Calculations on an yttrium–vacancy defect pair (Y$_{\mathrm{Ge}}$–V$_{\mathrm{O}}$) in hexagonal germanium(IV) oxide (charge 0, spin 1/2, about C1 symmetry, nucleus: Ge with 3 O at 1.77 to 1.82 Å, with the most spin) with DFT-HSE06 (remark: this charge is never the stable one) yield a germanium-73 quadrupole coupling constant (QCC) of 25.9 MHz, a η of 0.87, a Voronoi spin population of the atom of 0.528 electrons, a s-projected spin magnetization within the atom's PAW sphere of 0.200 electrons, a local p-channel spin population (PAW-sphere projection) of 0.175 electrons and a d-orbital spin population in the atom's PAW sphere of 0.003 electrons.